Computed values

trigonal HgSbAsO6 in P312, #149 | r²SCAN | atomic volume 12.4 Å³ per atom
monoclinic In2B3AlAs6 in Cm, #8 | optB88-vdW | formation enthalpy 0.04 eV per atom
ullmannite (NiSbS), neutral sulfur-on-antimony antisite (SSb), 24-atom supercell, referenced to the pure elements | LAK (remark: doubtful: it includes the strain energy of another functional's geometry) | E_form 0.14 eV
(010)-oriented orthorhombic Zn2MgO3 surface in Imm2, #44, slab thickness = 14.7 Å | HSE | ionization potential (IP) 7.11 eV